Calculated properties

Compound  Case  Functional  Remark  Interlayer binding energy (per interface) [meV/Å²]
5-layer stack of BN in Ab Ca Ab Ca Ac stacking  bottom-up stacking notation, uppercase anions  optB86b-vdW  not checked against measurements; this method probably binds layers somewhat too strongly  25.51